Simulation summary

- In2GaAlO6 [R3], Hg substituting for Al, 1 in 4: PBE cell length a 5.338 Å, c 14.15 Å, average bond length at the dopant site (6 nearest neighbors) 2.306 Å, ΔV$_{atom}$/V$_{atom}$ 5.446 %
- AlB$_{2}$P$_{2}$As(11$\bar{2}$0) [P3m1], film thickness 8.7 Å: PBE conduction band minimum below the vacuum level 4.6 eV
- Al$_{2}$Ru$_{4}$NbTi [R$\bar{3}$m], Hf-for-Nb substitution (Hf$_{Nb}$), on 1 of 4 sublattice sites: PBEsol (remark: doubtful) density of states within about 0.4 eV of the Fermi energy 0.543 states/eV per atom
- R8 elemental silicon, substitutional Ge dopant (Ge$_{Si}$) (site 2 of 2), on 1 of 32 sublattice sites: PBEsol (remark: doubtful) substitution energy E$_{sub}$ 0.2 eV
- aluminium oxide (Al$_{2}$O$_{3}$) [R3m], (11$\bar{2}$0) surface, film thickness 10.6 Å: r²SCAN conduction band minimum below the vacuum level 2.8 eV; vs experiment: Al2O3 (amorphous): electron affinity = 3 eV
- BaZrO3 [I4/mcm], neutral H interstitial, 30-atom cell, from the pure elements: optB88-vdW (remark: doubtful: it includes the strain energy of another functional's geometry) E$_{form}$ 2.3 eV
- C15 Zn$_{2}$Hf [Fd$\bar{3}$m], neutral H interstitial (H$_{i}$), 24-atom supercell, Zn-rich conditions: PBEsol (remark: doubtful: it includes the strain energy of another functional's geometry) E$_{form}$ -0.5 eV
- rock-salt nickel monoxide, Li-for-Ni substitution (Li$_{Ni}$), 25% Li doping: PBEsol (remark: not the ground state) average bond length at the dopant site (6 nearest neighbors) 2.008 Å
- niobium diarsenide (NbAs$_{2}$) [C2/m], (100) surface, film thickness 16.4 Å: r²SCAN (remark: doubtful: it includes the strain energy of another functional's geometry) E$_{surf}$ 1.6 J/m²
- Ga$_{2}$NP(11$\bar{2}$0) [P3m1], film thickness 3.5 Å: PBEsol conduction band minimum below the vacuum level 3.3 eV
- SnSi7 [P-43m], neutral Sn-on-Si antisite (next to 4 Si), 32-atom cell, Sn-rich: AM05 (remark: doubtful: it includes the strain energy of another functional's geometry) E$_{form}$ 0.4 eV
- ordered Al$_{0.5}$Ga$_{0.5}$N [Cm], neutral H interstitial (H$_{i}$), in-plane strain: -1% biaxial, plane: (11$\bar{2}$0), cell size: 32 atoms, μ$_{i}$ = μ$_{i}$(pure element): PBEsol E$_{form}$ 3.2 eV
- MnP-type PdSi [Pnma], (010) surface, 13.8 Å film: r²SCAN E$_{surf}$ 1.5 J/m²
- trigonal CuMgO6Zn4 [P3m1], Al atom occupying a Zn lattice site (Al_Zn) (site 4 of 4), doped with 25% aluminum: PBE spin polarization near the Fermi level -21.11 %, total magnetic moment per cell 0.187 Bohr magnetons, largest on-site spin moment 0.141 Bohr magnetons
- rock-salt calcia(001) [Fm$\bar{3}$m], film thickness 14.2 Å: LDA E$_{surf}$ 0.9 J/m²; vs experiment: CaO (Fm-3m): mean surface energy = 1.31 J/m² (heat of solution)
- Pt$_{2}$Ti$_{2}$GeSi [R3m]: PBEsol cell length a 4.155 Å, c 20.38 Å